DFT results

[PBEsol ΔSCF on r2SCAN+rVV10 geometries] TiO2(101) (anatase, clean surface), surface O atom (bonded to 2 Ti, and to Al of the adsorbate; level with the adsorbate-free surface's top heavy atom) beside intact adsorbed AlCl3, coverage 0.86 per nm² (remark: its lab check passed, but had no case like this): BE(O 1s) relative to E_vac of the surface prior to adsorption (single-line experimental calibration) = 536.29 eV, oxygen 1s core-electron binding energy shift (ΔCEBE) from the same level in the substrate = 0.62 eV